DFT results

- AlN, (Hf_Al + Li_Al) complex, charge +1, spin 1, about Cs symmetry, nucleus: N with 2 Al at 1.85 Å, 1 Li at 1.98 Å and 1 Hf at 1.99 Å, 3.22 Å from the atom with the most spin: DD-PBE0 on HSE06 geometries isotropic hyperfine parameter A_iso of ¹⁴N 3.00 MHz, dipolar hyperfine coupling T of ¹⁴N (A∥ = A_iso + 2T) 1.29 MHz, ¹⁴N quadrupole coupling constant e²qQ/h -1.09 MHz, site spin magnetisation (Voronoi-cell integration) 0.062 electrons
- cubic BN, (C_B + V_N) complex, charge +1, spin 1/2, about C3v symmetry, nucleus: N with 1 C at 1.47 Å and 3 B at 1.58 to 1.59 Å, 1.47 Å from the atom with the most spin, mean of 3 alike: DD-PBE0 on HSE06 geometries isotropic hyperfine parameter A_iso of ¹⁴N 1.27 MHz, dipolar hyperfine coupling T of ¹⁴N (A∥ = A_iso + 2T) 1.94 MHz, ¹⁴N quadrupole coupling constant e²qQ/h 2.35 MHz, site spin magnetisation (Voronoi-cell integration) 0.021 electrons
- GaN, Ca_Ga defect, charge +1, spin 1, about Cs symmetry, nucleus: N with 4 Ga at 1.93 to 1.96 Å, 2.91 Å from the atom with the most spin, mean of 2 alike: HSE isotropic hyperfine parameter A_iso of ¹⁴N 1.91 MHz, dipolar hyperfine coupling T of ¹⁴N (A∥ = A_iso + 2T) 1.89 MHz, ¹⁴N quadrupole coupling constant e²qQ/h 0.35 MHz, EFG asymmetry (Vxx − Vyy)/Vzz 0.34, site spin magnetisation (Voronoi-cell integration) 0.067 electrons, integrated s spin density inside the atomic PAW sphere 0.002 electrons
- β-Si3N4 in P6_3/m, No. 176, Pd_Si defect, charge -1, spin 3/2, about Cs symmetry, nucleus: N with 2 Si at 1.68 Å and 1 Pd at 1.95 Å, 1.95 Å from the atom with the most spin: PBEsol on HSE06 geometries (remark: the ground state is unsure) isotropic hyperfine parameter A_iso of ¹⁴N 10.0 MHz, dipolar hyperfine coupling T of ¹⁴N (A∥ = A_iso + 2T) -3.09 MHz, ¹⁴N quadrupole coupling constant e²qQ/h -1.03 MHz, site spin magnetisation (Voronoi-cell integration) 0.384 electrons